DFT results

Compound, Space group, Case, Method, Remark, Isotropic ¹⁸³W hyperfine coupling a [MHz]
ordered Hf0.5Zr0.5O2, Pc, "(W(Hf)–V(Hf)) defect complex, polar orthorhombic phase, Hf and Zr in alternate (001) planes, charge -3, spin 1/2, about C1 symmetry, nucleus: W with 7 O at 1.82 to 2.32 Å, part of the defect and with the most spin", PBEsol on HSE06 geometries, "transition-metal guests' couplings missed their lab check; much of the isotropic part may be the PAW potential's error; the PAW potential made test molecules' isotropic parts too large; the orbital term is left out, and may be large; the isotropic part lacks core polarization", -111
monoclinic HfO2, -, "(Ca(Hf)–W(Hf)) defect complex, charge -2, spin 1, about C1 symmetry, nucleus: W with 7 O at 1.97 to 2.21 Å, part of the defect and with the most spin", HSE06, "transition-metal guests' couplings missed their lab check; much of the isotropic part may be the PAW potential's error; the PAW potential made test molecules' isotropic parts too large; the orbital term is left out, and may be large; the isotropic part lacks core polarization; in a test radical the isotropic part was over 25% off the all-electron value", -178